Computed values

- NbSi₂ (space group P6₂22), Au in solid solution, Δμ_i ≤ 0 and vacancy E_f ≥ 0 as the only bounds on the rich limits, no limits from other compounds: optB86b-vdW on r2SCAN geometries (remark: the same calculation in r2SCAN missed its lab check; this route is in doubt) equilibrium activation energy of diffusion by Nb vacancies, from its most stable site (Nb-rich) 10.87 eV, equilibrium activation energy of diffusion by Nb vacancies, from its most stable site (Si-rich) 6.87 eV
- NbN (space group P-6m2), Pt in solid solution, Δμ_i ≤ 0 and vacancy E_f ≥ 0 as the only bounds on the rich limits, no limits from other compounds: PBEsol on r2SCAN geometries (remark: the same calculation in r2SCAN missed its lab check) equilibrium activation energy of diffusion by Nb vacancies, from its most stable site (Nb-rich) 5.96 eV, equilibrium activation energy of diffusion by N vacancies, from its most stable site (Nb-rich) 6.66 eV, equilibrium activation energy of diffusion by Nb vacancies, from its most stable site (N-rich) 3.30 eV, equilibrium activation energy of diffusion by N vacancies, from its most stable site (N-rich) 14.64 eV
- NbC (space group Fm-3m), Sn in solid solution, Δμ_i ≤ 0 and vacancy E_f ≥ 0 as the only bounds on the rich limits, no limits from other compounds: r2SCAN meta-GGA (remark: this method missed its lab check; this route is in doubt) equilibrium activation energy of diffusion by Nb vacancies, from its most stable site (Nb-rich) 7.77 eV, equilibrium activation energy of diffusion by C vacancies, from its most stable site (Nb-rich) 6.04 eV, equilibrium activation energy of diffusion by Nb vacancies, from its most stable site (C-rich) 7.71 eV, equilibrium activation energy of diffusion by C vacancies, from its most stable site (C-rich) 6.23 eV
- Nb₄N₃ (space group I4/mmm), Au in solid solution, Δμ_i ≤ 0 and vacancy E_f ≥ 0 as the only bounds on the rich limits, no limits from other compounds: r2SCAN meta-GGA (remark: this method missed its lab check; this route is in doubt) equilibrium activation energy of diffusion by Nb vacancies, from its most stable site (Nb-rich) 4.86 eV, equilibrium activation energy of diffusion by Nb vacancies, from its most stable site (N-rich) 3.23 eV